DFT results

r²SCAN run on WTaSi4 in Cmme finished: D(E) averaged from about 0.4 eV below to about 0.4 eV above E_F = 0.216 states/eV per atom